Computed values

1. the gas-phase dissociative electron attachment e⁻ + WF5(OSiMe3) → WF5⁻ + OSiMe3: r²SCAN-D4//ωB97X-D3(BJ) (remark: not checked against measurements) thermochemical threshold energy at 0 K 2.75 eV
2. amorphous Ga-Zn oxide (Ga:Zn = 1:2), O atom (bonded to 1 Ga and 3 Zn; 2.94 Å from the defect) at an O vacancy holding one H (charge +1; as H on metal; the missing O was bonded to 2 Ga and 1 Zn; nearest metals Ga at 1.7 Å, Zn at 2.9 Å, Ga at 3.0 Å, Zn at 3.4 Å and Zn at 3.4 Å): r²SCAN (remark: not checked against measurements; a learned potential made the glass; without the cell's charged background, about 0.2 eV higher per unit of positive charge; with the core hole its sign may differ) initial-state O 1s binding-energy shift (relative to its element's mean in the defect-free film) 0.61 eV, initial-state O 1s binding-energy shift (relative to the same atom without the defect) -0.30 eV
3. Si(001) with an overlayer of HfO₂, Si atom (bonded to 1 O at 1.67 Å, 2 Si at 2.39 to 2.45 Å and 1 Hf at 2.93 Å; 1.4 Å from the defect's centre; 0.2 Å into the Si from the interface) at an O vacancy (charge 0; 0.9 Å into the amorphous HfO2 from the interface) in a stack: HSE (remark: one small model of the interface) intrinsic-atomic-orbital (IAO) charge of Si (ground state) 0.26 e
4. beta-Si₃N₄ (P6₃/m), complex formed by carbon incorporated on the nitrogen sublattice and a nitrogen vacancy, charge +1, spin 1/2, on the N site with 3 Si at a mean 1.74 Å and the N site with 3 Si at a mean 1.74 Å, about C1 symmetry, nucleus: Si with 2 N at 1.74 Å and 1 C at 1.85 Å, 1.85 Å from the atom with the most spin: DD-PBE0 on HSE06 geometries (remark: this charge is never the stable one; the isotropic part lacks core polarization) isotropic ²⁹Si hyperfine coupling a 34.2 MHz, axial ²⁹Si hyperfine coupling b (A∥ = a + 2b) 1.16 MHz
5. SiClI2 adsorbed on Si-terminated C49-TiSi2(021) (axes a < c < b): rev-vdW-DF2 (remark: the surface itself rearranges; an adsorbate has partly split) net Bader charge on the adsorbate -0.76 e, work function change on adsorption (one adsorbate per 1.36 nm²) -0.29 eV, highest harmonic wavenumber of the adsorbate 489 cm-1
6. amorphous InGaZnO4 (cooled at 270 K/ps), O atom (bonded to 2 Ga and 1 Zn; 2.36 Å from the defect) at interstitial H (charge +1; as a hydroxyl; nearest metals Ga at 2.3 Å, In at 2.5 Å, Ga at 2.5 Å, Zn at 2.6 Å and Ga at 2.7 Å): r²SCAN (remark: not checked against measurements; a learned potential made the glass; without the cell's charged background, about 0.2 eV higher per unit of positive charge; with the core hole its sign may differ) initial-state O 1s binding-energy shift (relative to its element's mean in the defect-free film) -0.05 eV, initial-state O 1s binding-energy shift (relative to the same atom without the defect) 0.34 eV
7. free-standing (111) slab of polar orthorhombic (Pca21) ZrO₂ with 3 cation layers, polar axis c, with 4 × (O replaced by 2 F) on each face per 46 Å² cell: r²SCAN+rVV10 (remark: not checked against measurements; it may have no barrier to the lower form; only metastable) mean bond length of F bound to 1 cation (at the polarization's negative face) 1.88 Å, mean Bader charge of F bound to 1 cation (at the polarization's negative face) -0.64 e, mean bond length of F bound to 2 cations (at the polarization's negative face) 2.18 Å, mean Bader charge of F bound to 2 cations (at the polarization's negative face) -0.75 e, mean bond length of F bound to 3 cations (at the polarization's negative face) 2.21 Å, mean Bader charge of F bound to 3 cations (at the polarization's negative face) -0.78 e
8. bare RuAl (110) substrate, C atom (in C4H4S; bonded to H and C, and to Al and 2 Ru of the surface) of reacted thiophene (rearranged), coverage 1.00 per nm²: RPBE ΔSCF on r²SCAN+rVV10 geometries (remark: not checked against measurements; other products may be lower) core-level C 1s binding-energy shift (relative to C bonded to H, C and S in gaseous thiophene, after adding the adsorbate-free surface's work function) -2.36 eV